[HSE06 on r²SCAN geometries] Ga-Zn-O in the amorphous phase (Ga:Zn at. ratio 5:1), Ga atom (with a share of the trapped electrons; neighbours O at 1.89, 1.90 and 1.94 Å; nearest metal Ga at 2.49 Å; 1.51 Å from the defect) at an O vacancy (charge 0; the missing O was bonded to 3 Ga; nearest metals Ga at 1.5 Å, Ga at 1.5 Å, Ga at 2.4 Å, Ga at 2.9 Å and Ga at 3.3 Å) (remark: such values missed their lab check; a learned potential made the glass): ⁷¹Ga C_Q = -21.1 MHz, quadrupolar asymmetry = 0.24